## Ti4Pt3CoSi8 [Pm]
PET-OMat-S (machine-learned potential) results
remark: without LO-TO splitting
top zone-centre optical mode: 435 cm⁻¹

## Ge1 Hf1 O6 Sr2 [Fm3̄m]
DFT (PBEsol) results
K0: 183 GPa